crystal  space group  theory  ΔEf [eV atom⁻¹]
ZrZn  Pm-3m  RPA@r2SCAN  -0.31